stannite Cu2CdSnS4 (uniaxial strain ε = -1.2% along [001]) was studied in PBEsol, where its strain energy Es equals 0.401 meV atom⁻¹ and its uniaxial stress σ (positive in tension) equals -0.518 GPa.
SrCaMgAsBi [Cmc21] was studied in LDA, where its lowest zone-centre optic mode frequency (negative when imaginary) equals 43.14 cm^-1.
ScZnAlO4 [R3m] (-1.2% uniaxial strain along [0001]) was studied in PET-OMat-S (machine-learned potential), where its volume per atom equals 11.1 Å^3/atom.
Within PET-OMAD-S (machine-learned potential), Be3 Se1 Te4 Zn2 [R3m, #160] is found to have a single-crystal elastic constant C44 of 28.94 GPa, a VRH Poisson's ratio of 0.262, a polycrystalline P-wave velocity of 4.318 km/s, a vt (polycrystal) of 2.453 km/s and an elastic-constant Debye temperature TD of 284.2 K.
Be3 Cd1 Te4 [Cm, #8] was studied in OFR2 (remark: doubtful: it includes the strain energy of another functional's geometry), where its energy relative to the composition-weighted average of CdTe and BeTe in their P63mc forms equals 61.70 meV atom⁻¹.
Within MACE-MPA-0 (machine-learned potential), Pt1 Ta5 [Cmmm, #65] is found to have a volume per atom of 17.8 Å^3/atom.
Within HSE06, Mg3BN3 [P4/mmm] (at 8 GPa) is found to have a computed smallest valence-to-conduction band gap at the same k-point of 1.530 eV.
Within r2SCAN+rVV10, Ni2 Te1 [Cmcm, #63] (+1% (010) biaxial strain) is found to have a lowest zone-centre optic mode frequency (negative when imaginary) of 79.44 cm^-1.
Cd3 Ga2 In1 P3 Se3 [Cm, #8] was studied in PET-OMAD-S (machine-learned potential), where its ΔHf equals -0.40 eV atom⁻¹.
Within LDA, Al1 B1 N2 [Cm, #8] (+1% (100) biaxial strain) is found to have a strain energy Es of 3.017 meV atom⁻¹ and an average of the two in-plane principal stresses (tension taken as positive) of 5.553 GPa.
Al3 In4 P7 [R3m, #160] was studied in PBEsol (remark: without LO-TO splitting), where its ω_max(Γ) equals 454 cm^-1.
Within PBEsol, Cu1 Ga1 Hg2 S1 Te3 [Cm, #8] is found to have a volume per atom of 28.0 Å^3/atom.
Within HISS, Li3AlGa2O6 [P-31m] is found to have a computed smallest valence-to-conduction band gap at the same k-point of 8.080 eV and a harmonic mean of the directional hole effective masses of 1.129 m_0.
Within HISS, Ga2 Zr1 [P6/mmm, #191] is found to have a lowest zone-centre optic mode frequency (negative when imaginary) of 29.44 cm^-1.
wurtzite BP (uniaxial strain ε = +2% along [11-20]) was studied in r2SCAN, where its mean transverse normal strain equals -0.165 %.
Ag2ZnGeTe4 [I-42m] was studied in PBEsol, where its single-crystal elastic constant C33 equals 64.63 GPa, its single-crystal elastic constant C44 equals 22.60 GPa, its VRH Poisson's ratio equals 0.356, its polycrystalline P-wave velocity equals 3.397 km/s, its vt (polycrystal) equals 1.607 km/s and its elastic-constant Debye temperature TD equals 173.7 K.